DFT results

PBEsol ΔSCF on r2SCAN+rVV10 geometries run on bare W(110) surface, surface W atom (bonded to 10 W, and to N, C and Si of the adsorbate; 0.1 Å above the adsorbate-free surface's top heavy atom) beside reacted SiH(NMe2)3 (split into C6H18N3Si (on W) and H (on W)), adsorbed at a surface density of 0.88 × 10¹⁴ per cm² (remark: its lab check passed, but had no case like this; other products may be lower) finished: core-level W 4f7/2 binding energy (from the Fermi level, calibrated to one measured line) = 31.43 eV, core-level W 4f7/2 binding-energy shift (relative to the substrate's own line) = 0.03 eV